Crystal; Space group; Method; Result
Hf2Pd9In; P4/mmm, #123; r2SCAN; "mean Bader charge (Hf) 1.85 e; mean Bader charge (Pd) -0.50 e; mean Bader charge (In) 0.81 e"
Ca2Rh4AlSi3; P-4m2, #115; r2SCAN; "mean Bader charge (Ca) 1.42 e; mean Bader charge (Rh) -1.50 e; mean Bader charge (Al) 1.83 e; mean Bader charge (Si) 0.45 e"
La12Rh6Sn; Im-3; r2SCAN; "mean Bader charge (La) 1.00 e; mean Bader charge (Rh) -1.60 e; mean Bader charge (Sn) -1.95 e"
LuPa2O6; Immm, #71; r2SCAN; "mean Bader charge (Lu) 2.26 e; mean Bader charge (Pa) 2.85 e; mean Bader charge (O) -1.33 e"
LiCaMoF6; P42nm, #102; r²SCAN+U; "mean Bader charge (Li) 0.93 e; mean Bader charge (Ca) 1.69 e; mean Bader charge (Mo) 2.17 e; mean Bader charge (F) -0.80 e"
Ag2Sc2NpS6; C2/m; r2SCAN; "mean Bader charge (Ag) 0.48 e; mean Bader charge (Sc) 1.88 e; mean Bader charge (Np) 2.00 e; mean Bader charge (S) -1.12 e"
ordered Sc3AsTe0.5S1.5; C2/m, #12; r2SCAN; "mean Bader charge (Sc) 1.63 e; mean Bader charge (As) -1.80 e; mean Bader charge (Te) -1.30 e; mean Bader charge (S) -1.62 e"
Sc2Pd3Au2; C2/m, #12; r2SCAN; "mean Bader charge (Sc) 1.66 e; mean Bader charge (Pd) -0.55 e; mean Bader charge (Au) -0.84 e"